Crystal	Symmetry	Functional	Remark	Result
CsGaSe$_{3}$	P2$_{1}$/c, no. 14	r2SCAN+rVV10	-	EFG tensor eigenvalue V$_{zz}$ for Cs 4.31 ×10²¹ V/m²; Cs quadrupolar asymmetry parameter η$_{Q}$ 0.99; absolute value of the nuclear quadrupole coupling constant of cesium 0.358 MHz; highest Cs NQR frequency 0.069 MHz; EFG tensor eigenvalue V$_{zz}$ for Ga 1.80 ×10²¹ V/m²; Ga quadrupolar asymmetry parameter η$_{Q}$ 0.73
HoTl$_{3}$	Pm$\bar{3}$m, no. 221	r2SCAN meta-GGA	-	mean Bader basin volume V$_{Bader}$ of Ho 18.8 Å^3; mean Bader basin volume V$_{Bader}$ of Tl 28.5 Å^3
Al$_{4}$Ir$_{3}$Pd	P4/mmm, no. 123	r2SCAN meta-GGA	-	interband part of Im ε(ω) at a photon energy of 0.5 eV 108; interband part of Im ε(ω) at a photon energy of 0.75 eV 43; interband part of Im ε(ω) at a photon energy of 1 eV 26; interband part of Im ε(ω) at a photon energy of 1.25 eV 14; interband part of Im ε(ω) at a photon energy of 1.5 eV 14; interband part of Im ε(ω) at a photon energy of 2 eV 11
Br$_{2}$PdTe	P$\bar{1}$, no. 2	r2SCAN+rVV10	-	4d orbital population per Pd atom (occupied states) 9.1; Pd 4d-band center vs. VBM (occupied states) -2.71 eV; 5s orbital population per Te atom (occupied states) 1.9; Te 5s-band center vs. VBM (occupied states) -11.24 eV; 5p orbital population per Te atom (occupied states) 3.6; Te 5p-band center vs. VBM (occupied states) -3.61 eV
Co$_{8}$Sn$_{4}$Y$_{3}$	P6$_{3}$mc, no. 186	r2SCAN meta-GGA	-	⟨q$_{Bader}$⟩(Y) 1.63 e; ⟨q$_{Bader}$⟩(Co) -0.38 e; ⟨q$_{Bader}$⟩(Sn) -0.47 e
AgBi2PtO6	R3	r2SCAN meta-GGA	-	unscreened intraband plasma energy 1.80 eV; minimum unscreened ħω_p over polarizations 1.65 eV; lowest plasmon energy 7.90 eV; interband absorption onset energy 0.40 eV; solar absorptance at zero transmittance 75 %; visible transmittance T$_{vis}$ at a film thickness of 10 nm 64 %
Cl$_{7}$CsGe$_{2}$Rb$_{2}$	C2/m, no. 12	r2SCAN+rVV10	-	electron effective mass m$_{e}$* along the a direction 0.28 mₑ; effective electron mass in the b direction 0.30 mₑ; electron effective mass perpendicular to the ab plane 12 mₑ
Cu$_{2}$F$_{9}$K$_{3}$Li	P$\bar{3}$m1, no. 164	r2SCAN meta-GGA	-	n-type DOS effective mass 11 mₑ; effective density of states in the conduction band at room temperature 8.6e+20 cm⁻³; energy offset of the next same-spin conduction band 0.00 eV; effective mass (holes) 13 mₑ; m$_{h}$* (DOS) 8.4 mₑ; 300 K effective density of valence-band states N$_{V}$ 6.2e+20 cm⁻³
BrN$_{3}$Nd$_{6}$S$_{4}$	Pnma, no. 62	r2SCAN meta-GGA	4f levels left out	energy above the convex hull 0.0 meV atom⁻¹; mass per unit volume 5.85 g/cm3
La2Ag4Zn3Al	P-4m2	r2SCAN meta-GGA	-	plasma frequency ω$_{p}$ 4.04 eV; rms band velocity at the Fermi level 4.31 ×10⁵ m/s; product of resistivity and mean free path 13.8 ×10⁻¹⁶ Ω m²; minimum unscreened plasma frequency 3.13 eV; ω$_{p}$,max 4.43 eV; resistivity–mean free path product along the best axis 11.4 ×10⁻¹⁶ Ω m²
LuYO3	C2	HSE06 hybrid DFT	-	calculated smallest direct gap 5.57 eV; calculated energy gap including spin-orbit interaction 5.54 eV; calculated SOC-corrected minimum direct gap 5.54 eV
ordered Mg$_{0.5}$Zn$_{0.5}$Ag	P4/mmm, no. 123	r2SCAN meta-GGA	-	EFG tensor eigenvalue V$_{zz}$ for Zn 1.22 ×10²¹ V/m²; Zn quadrupolar asymmetry parameter η$_{Q}$ 0.00; absolute value of the nuclear quadrupole coupling constant of zinc 3.61 MHz; highest Zn NQR frequency 1.08 MHz
AlGa$_{2}$Zr	I$\bar{4}$m2, no. 119	r2SCAN meta-GGA	-	real part of the relative permittivity at 633 nm 13; imaginary part of the relative permittivity at 633 nm 17
Hf2RuPdSb2	I-42d	HSE06 hybrid DFT	-	calculated band gap 1.1 eV
NbCoCuAl	F-43m	r2SCAN meta-GGA	-	optical absorption per unit volume of a small spherical particle in water between 400 and 700 nm 12 μm²/μm³; optical absorption per unit volume of a small spherical particle in water between 700 and 1350 nm 3.3 μm²/μm³
Ac$_{2}$At$_{2}$Sn	R$\bar{3}$m, no. 166	r2SCAN+rVV10	-	closest Ac–Sn contact distance 3.33 Å; closest Ac–At contact distance 3.52 Å
B$_{8}$CaH$_{4}$O$_{15}$	P2$_{1}$, no. 4	r2SCAN meta-GGA	-	mean Bader basin volume V$_{Bader}$ of Ca 12.8 Å^3; mean Bader basin volume V$_{Bader}$ of H 1.6 Å^3; mean Bader basin volume V$_{Bader}$ of B 1.4 Å^3; mean Bader basin volume V$_{Bader}$ of O 15.8 Å^3
CoCu$_{3}$Ti$_{8}$	P4/mmm, no. 123	r2SCAN meta-GGA	-	⟨q$_{Bader}$⟩(Ti) 0.70 e; ⟨q$_{Bader}$⟩(Co) -1.47 e; ⟨q$_{Bader}$⟩(Cu) -1.18 e
AlHf$_{3}$Sb$_{2}$Zr$_{3}$	P$\bar{6}$2m, no. 189	r2SCAN meta-GGA	-	formation enthalpy -0.6 eV per atom
Cl$_{2}$FeO$_{2}$Sn$_{2}$	C2/m, no. 12	r2SCAN+U+rVV10	-	calculated smallest direct gap 2.68 eV; calculated energy gap including spin-orbit interaction 2.38 eV
CuSb$_{2}$Sn	I$\bar{4}$2d, no. 122	r2SCAN+rVV10	-	EFG tensor eigenvalue V$_{zz}$ for Cu 0.26 ×10²¹ V/m²; Cu quadrupolar asymmetry parameter η$_{Q}$ 0.00; absolute value of the nuclear quadrupole coupling constant of copper 1.36 MHz; highest Cu NQR frequency 0.682 MHz; EFG tensor eigenvalue V$_{zz}$ for Sn 0.85 ×10²¹ V/m²; Sn quadrupolar asymmetry parameter η$_{Q}$ 0.00
CuMnO$_{4}$V	Cmcm, no. 63	r2SCAN+U shifted to the HSE06 gap	-	zero-frequency electronic refractive index 2.41; optical dielectric constant 5.79; 589 nm refractive index 2.67; birefringence Δn at long wavelengths 0.414; Δn at 589 nm 0.684; direct optical absorption onset E$_{onset}$ at 1 μm⁻¹ 2.52 eV
AuCuIr	P4/nmm, no. 129	r2SCAN meta-GGA	-	formation enthalpy 0.0 eV per atom
Na$_{3}$Te$_{6}$UY$_{2}$	C2/m, no. 12	r2SCAN+rVV10 shifted to the HSE06 gap	-	zero-frequency electronic refractive index 2.58; optical dielectric constant 6.65; 589 nm refractive index 2.50; birefringence Δn at long wavelengths 0.215; Δn at 589 nm 0.021; direct optical absorption onset E$_{onset}$ at 1 μm⁻¹ 1.38 eV